First-principles data

crystal; space group; case; method; remark; result
crystalline ZrF4; C2/c; etch reaction ZrF4(s) + THF(g) → ZrF4(THF)(g); r2SCAN+rVV10; -; energy change of the overall reaction per etched atom 1.55 eV
amorphous In-Ga-Zn-O (In:Ga:Zn = 5:1:6); -; "O atom (neighbours Ga at 1.97 Å (which has 5 O), Zn at 2.06 Å (5 O), In at 2.11 Å (5 O), In at 2.24 Å (6 O); 2.59 Å from the defect) at an O vacancy (charge 0; the missing O was bonded to 3 In and 1 Zn; nearest metals In at 1.5 Å, Zn at 1.8 Å, In at 2.3 Å, In at 2.9 Å and Zn at 3.3 Å), broadened by 1 eV, energy scale aligned to the experimental peak of ZnO"; LAK with a full core hole on r2SCAN geometries; "not checked against measurements; a learned potential made the glass"; "oxygen K-edge photoabsorption cross section at peak 1 of 2 1.03 Mb; O K-edge XANES peak height (absolute cross section, 2nd of 2 peaks) 0.45 Mb"